HSE run on SbSeO (I4/mmm) finished: computed lowest direct band-gap energy E_dir = 0.627 eV, reciprocal of the direction-averaged inverse hole effective mass = 0.514 m_e